DFT results

[DFT-LDA] MgZn3S2Se2 [#6], neutral S vacancy (next to 4 Zn), 32-atom supercell, elemental reference states (remark: doubtful: it includes the strain energy of another functional's geometry): formation energy = 5.00 eV
[hybrid DFT (HSE06)] Cr12SnSi3 [Fm-3]: volume = 11.6 Å³/atom